formula; system; functional; remark; log10 of the uptake rate ratio of W(110) to Si₃N₄ at 250 °C; log10 of the uptake rate ratio of W(110) to Si₃N₄ at 400 °C
bare W(110) surface versus an amorphous Si₃N₄ surface with 4.3 NH₂ per nm² and 4.3 NH per nm²; "initial uptake of MoCl5 after the inhibitor p-toluidine (100 Pa; a full layer wherever it stays), precursor pressure at the surface 10 Pa"; transition-state theory on optB88-vdW//r²SCAN+rVV10 (no better than guessing on published processes); "r2SCAN+rVV10 missed its lab check on sticking probabilities; first steps on ideal surfaces, not a film's selectivity; one patch of a glass that a learned potential made; the slab has a lower form; this approach missed its lab check on selectivity; uptake on Si3N4 may be too high; uptake on W(110) may be too high"; 0.0; 0.0